{"compound": "Al3B5", "space_group": "#166", "method": "r2SCAN", "magnetic moment [μB per atom]": 0.0}